Calculated properties

Q: What does scalar-relativistic r²SCAN give for an isolated pair of neutral Al and Rb atoms (lowest electronic state found, the interaction energy over the bare nuclei's repulsion) (remark: not checked against measurements)?
A: The screening function (0.5 Å apart) is 0.0727, the screening function (0.6 Å apart) is 0.0498, the screening function (0.7 Å apart) is 0.0346, the screening function (0.8 Å apart) is 0.0254, the screening function (0.9 Å apart) is 0.0194 and the screening function (1 Å apart) is 0.0151.

Task: estimate the r²SCAN on r²SCAN+rVV10 geometries result for an In atom (bonded to 3 C, and to O of the surface) of intact adsorbed InMe3 on α-cristobalite SiO2(101) slab terminated by 2.4 Me3SiO and 2.4 OH groups per nm² of surface (areal coverage of 0.61 per square nanometer) (remark: one of several forms of this termination).
Answer: Bader charge of In (ground state) 1.25 e, Bader charge of In (with the core hole, counting its charge) 1.62 e and adsorbate's gain of Bader electrons with the core hole (which overstates the charge transfer) 0.13

Task: estimate the r²SCAN+rVV10 result for a surface Si atom (bonded to 3 Si, and to O of the adsorbate; 0.5 Å below the adsorbate-free surface's top heavy atom) beside intact adsorbed H2O on clean Si(100)-p(2×2) surface with asymmetric dimers (areal coverage of 0.85 per square nanometer).
Answer: shortest bond length Si-Si 2.35 Å, longest bond length Si-Si 2.39 Å and bond length Si-O (to the adsorbate) 1.96 Å

Task: estimate the r²SCAN result for an arsenic substitutional on oxygen in bixbyite In2O3.
Answer: distance from the As atom to its nearest neighbour, O (charge +1) 1.90 Å and displacement of the As atom from the lattice site (charge +1) 0.92 Å